Computed values

Within PET-MAD-S 1.6+D3(BJ) (machine-learned potential), Ca3SeC3 [No. 65] (uniaxial strain ∥ [010]: +1.5%) is found to have a ΔE vs. the undeformed cell of 2.518 meV atom⁻¹ and an applied uniaxial stress (σ > 0 for tension) of 2.562 GPa.